We ran HSE06 on a Cd-for-Ag substitution (Cd_Ag) in RbAgHgSe2 in C2/m, #12 (substituted fraction x = 1/6) (remark: doubtful: it includes the strain energy of another functional's geometry) and found that its substitution energy is -0.05 eV.
We ran PBEsol on an In-for-Hg substitution (In_Hg) in MnHgTe2 in R-3m, #166 (substituted fraction x = 1/7) and found that its substitution energy is -0.11 eV.
We ran LDA on a Zr-for-vanadium substitution (Zr_V) in Ta2V3Mo in R-3m, #166 (substituted fraction x = 1/12) (remark: doubtful: it includes the strain energy of another functional's geometry) and found that its substitution energy is 1.46 eV.
We ran PET-OMat-S (machine-learned potential) on a C-for-P substitution (C_P) in BaGaP2O8 in P-3, #147 (substituted fraction x = 1/6) and found that its substitution energy is 5.67 eV.
When a Cs-for-Rb substitution (Cs_Rb) in RbK4CuO2Se in P4/mmm, #123 (substituted fraction x = 1/4) is calculated with SG4, the substitution energy is 0.06 eV.
When a Sb-for-Cd substitution (Sb_Cd) in ordered Cd0.25Zn0.75O in I-42m, #121 (substituted fraction x = 1/4) is calculated with r2SCAN+SOC, the substitution energy is 2.02 eV.
We ran PBEsol on a P-for-Te substitution (P_Te) in RuSeTe in P2_1/c, #14 (substituted fraction x = 1/8) and found that its substitution energy is 0.39 eV.
We ran HSE06 on a Lu-for-Gd substitution (Lu_Gd) in gadolinium orthotantalate in P2/c, #13 (substituted fraction x = 1/4) and found that its substitution energy is -0.03 eV.
We ran HSE06 on a Ga-for-Zn substitution (Ga_Zn) in PdCuZnAl in P4mm, #99 (substituted fraction x = 1/8) and found that its substitution energy is -0.04 eV.
We ran HSE06 on an In-for-Pd substitution (In_Pd) in Ti6PdAu in Pm-3, #200 (substituted fraction x = 1/4) (remark: doubtful: it includes the strain energy of another functional's geometry) and found that its substitution energy is 0.56 eV.
We ran LDA on a Sb-for-Hg substitution (Sb_Hg) in Ag2HgSiS4 in Pmn2_1, #31 (substituted fraction x = 1/4) (remark: doubtful: it includes the strain energy of another functional's geometry) and found that its substitution energy is 1.23 eV.
When Be substituting for Al in A15 Nb3Al in Pm-3n (1 in 8) is calculated with PET-OMAD-S (machine-learned potential), the substitution energy is 1.11 eV.
When a Tl-for-In substitution (Tl_In) (site 2 of 3) in Hf6In5Sb in Cmmm, #65 (substituted fraction x = 1/15) is calculated with MACE-MPA-0 (machine-learned potential), the substitution energy is 0.54 eV.
We ran TM on a Co-for-Rh substitution (Co_Rh) in Hf3Rh2PdGaAl2 in Cm, #8 (substituted fraction x = 1/6) (remark: doubtful: it includes the strain energy of another functional's geometry) and found that its substitution energy is 0.87 eV.
We ran rev-vdW-DF2 on a Zr-for-Sr substitution (Zr_Sr) in SrNiSn3 in I4mm, #107 (substituted fraction x = 1/5) (remark: doubtful: it includes the strain energy of another functional's geometry) and found that its substitution energy is 2.29 eV.
We ran LDA on a P-for-O substitution (P_O) (next to 2 Ta) in Ba2TaRuO6 in P4/mmm, #123 (substituted fraction x = 1/24) (remark: doubtful: it includes the strain energy of another functional's geometry) and found that its substitution energy is 8.68 eV.